Calculated properties

Task: estimate the hybrid DFT (HSE06) result for SiAsPO7 (space group P21, #4) (remark: doubtful: it includes the strain energy of another functional's geometry).
Answer: energy of mixing from SiP2O7 and SiAs2O7 in the P21/c structure 5.395 meV/atom